Compound & Symmetry & Method & Result \\
\hline
TmAu$_2$Cd & #225 & r²SCAN & density 13.95 g/cm^3; energy relative to competing phases -6 meV/atom; DOS(E$_F$) 0.44 per eV per atom \\
ordered W$_{0.5}$Mo$_{0.5}$B & #109 & LDA & formation energy -0.50 eV atom⁻¹ \\